First-principles data

| formula | symmetry | theory | net magnetization [μB per atom] |
|---|---|---|---|
| MgAl7Sb8 | F-43m | DFT-r2SCAN | 0.00 |